defect complex of an oxygen vacancy and an added nitrogen atom near the a-Al2O3/a-In3GaZn2O8 heterointerface, at a depth of 0.4 Å in amorphous Al2O3 from interface 1 / TASK (remark: one site in one model; shallow levels aren't counted) / most stable defect charge state with the Fermi energy at the amorphous In3GaZn2O8 valence-band edge 2 e / equilibrium charge state at EF = EC in a-In3GaZn2O8 -1 e
rutile TiO2 with 1 Ti replaced by Ga and 1 interstitial hydrogen in a supercell of 16 formula units, lowest-energy arrangement identified, zero stress, space group P1, ideal rutile cell setting with a ≤ b / r²SCAN+rVV10 (remark: not checked against measurements; the rutile cell can't hold a distortion that may lower it; the cell is polar, so this may be a frozen ferroelectric's response; undoped rutile TiO2 comes out much too soft; includes local shifts around the defects) / ionic dipole moment per unit volume from formal charges 2.4 μC/cm²
rupture of the Si–O linkage of SiH3-OH by HF acting together with H3O⁺ in water, microsolvated by 3 additional H2O, c(preassociated etchant) = 1 mol/L, associative path / LC-ωPBE-D3(BJ)/SMD//B3LYP-D4 (remark: this method missed its lab check) / largest free energy barrier at 25 °C measured from the reactants or any preceding minimum 45.9 kJ/mol / log10 of the per-bond transition state theory rate in s⁻¹ at 25 °C with 1 M preformed etchant complex 4.7
ordered Hf0.5Zr0.5O2 [#2], silicon atom occupying a hafnium lattice site, atomically ordered alloy / r²SCAN with HSE06 band edges (remark: the carriers may be the host's own; a charge may not be stable; the host's gap may be too narrow; the carriers probably lie mostly on the host's atoms) / trap level Et − Ev (+4/+3) 0.40 eV / trap depth Ec − Et (+4/+3) 4.98 eV / trap level Et − Ev (+3/+2) 0.51 eV / trap depth Ec − Et (+3/+2) 4.87 eV / trap level Et − Ev (+2/0) 0.97 eV / trap depth Ec − Et (+2/0) 4.40 eV
h-BN-like AlN with 50% Er substitution on the cation sublattice, layers constrained to be planar, σ = 0, single SQS configuration, Al24Er24N48 / r2SCAN (remark: not checked against measurements) / unit-cell dimension a 3.625 Å / unit-cell edge c 4.667 Å
0.5 ML O(3-fold hollow)/Mo(110)-(2×1), surface Mo atom (bonded to 2 O and 10 Mo, and to C of the adsorbate; 1.1 Å below the adsorbate-free surface's top heavy atom) beside reacted AlMe3 (split into C2H6Al (on O) and CH3 (on Mo)), adsorbate coverage of 0.89 per nm² / r²SCAN+rVV10 (remark: other products may be lower) / shortest Mo–O bond 2.05 Å / longest Mo–O bond 2.20 Å / Mo-Mo bond length (min) 2.61 Å / longest Mo–Mo bond length 3.20 Å / bond length between surface Mo and adsorbate C 2.43 Å
amorphous In-Zn oxide (In:Zn = 1:1), O atom (of a hydroxyl; neighbours In at 2.12 Å (which has 5 O), In at 2.16 Å (5 O), Zn at 2.46 Å (5 O); H at 1.040 Å; 1.04 Å from the defect) at interstitial H (charge +1; as a hydroxyl; nearest metals Zn at 2.4 Å, In at 2.5 Å, Zn at 2.6 Å, In at 2.7 Å and Zn at 2.7 Å) / r²SCAN with a full core hole (remark: such values missed their lab check; a learned potential made the glass; includes a lasting rearrangement of the glass) / O K-edge XANES onset shift (same atom, with defect minus without) 1.53 eV / centre-of-gravity shift of the O K-edge absorption spectrum with respect to the same atom in the defect-free cell 1.45 eV
rough fcc Rh(111) surface with 0.25 monolayer of self-adatoms randomly distributed over lattice sites, configurational average (2 samples), supercell area A = 100 Å² / r2SCAN (remark: not checked against measurements) / share of surface-reflected electrons that conserve k∥ 0.38 / fraction of electrons reflected into a different band 0.49